Simulation summary

DFT (PBE) run on tetragonal Ca4PSbO (I4mm) finished: computed band gap = 1.1 eV
DFT (PBEsol) run on hexagonal Ge3Si3N8 (P-6), substitutional Ga impurity at the Ge site, 1 in 6 finished: lattice constant a = 7.860 Å, lattice constant c = 2.995 Å, mean distance from the doped site to its 4 nearest neighbours = 1.882 Å, change in volume per atom = 0.888 %
DFT (PBEsol) run on rock-salt zirconium mononitride finished: density of states within about 0.2 eV of the Fermi level = 0.329 states/eV per atom, mean Fermi velocity = 10.38 10⁵ m/s
r2SCAN meta-GGA run on L11 PtPd, substitutional Au impurity at the Pt site, 1 in 16 (remark: doubtful) finished: density of states within about 0.4 eV of the Fermi level = 1.506 states/eV per atom